Task: estimate the r²SCAN+SOC result for a neutral Ti vacancy defect in triclinic AsNb2Ti in No. 1 (32-atom cell, μ_i = μ_i(pure element)) (remark: doubtful: it includes the strain energy of another functional's geometry).
Answer: ΔE_f 2.67 eV

Task: estimate the r²SCAN+SOC result for a (001)-oriented surface of monoclinic AuPd3Sn in No. 15 (9.2 Å thick film) (remark: doubtful: it includes the strain energy of another functional's geometry).
Answer: surface energy 1.12 J/m^2

Task: estimate the DFT-r2SCAN result for neutral interstitial O in hexagonal BiC2Hf4Sn in No. 187 (32 atoms per supercell).
Answer: max. displacement of host atoms 0.343 angstrom

Task: estimate the mBEEF result for tetragonal Cu2NiTi5 in No. 139.
Answer: volume 14.4 Å^3/atom

Q: What does r²SCAN+rVV10 give for a (110)-oriented surface of half-Heusler CoGeNb (10.0 Å thick film)?
A: The ionization potential is 4.37 eV.

Q: What does DFT-r2SCAN give for a (100)-oriented surface of monoclinic Ag3Al in No. 12 (8.0 Å thick film)?
A: The calculated band-gap energy is 0.00 eV.

Task: estimate the DFT-HSE06 result for a Bi dopant on a Se site (next to 1 Cu and 2 Sc) in monoclinic BaCuScSe3 in No. 11 (sublattice concentration 1/12) (remark: doubtful: a missing or small moment may come from starting with too little spin, or none).
Answer: calculated max. energy gap near E_F 1.010 eV and calculated gap between the highest occupied and lowest unoccupied levels 0.000 eV

Task: estimate the HISS result for the (10-10) surface of RbKNaSb in P-3m1 (9.7 Å film).
Answer: calculated lowest direct bandgap 0.482 eV

Task: estimate the DFT-PBEsol result for the (001) surface of Mn3CoSi in P213 (6.0 Å film) (remark: doubtful: the cells may be in different spin or electronic states, so their differences needn't come from the stated change).
Answer: electronic DOS in a window of about ±0.2 eV centered on the Fermi energy 1.057 states/eV per atom and spin polarisation of the electronic states near the Fermi level 4.83 %

Q: What does DFT-r2SCAN give for rhombohedral Mo3Sn2V3 in No. 155?
A: The a-axis length is 7.095 angstrom and the lattice parameter c is 8.636 angstrom.

Q: What does DFT-PBEsol give for tetragonal O2V in No. 141?
A: The net magnetization is 0.33 Bohr magnetons per atom.

Task: estimate the PET-MAD-S 1.6 (machine-learned potential) result for neutral interstitial Cu in triclinic Cd10SSe5Te4 in No. 1 (40-atom cell, μ_i = μ_i(pure element)).
Answer: ΔE_f 1.05 eV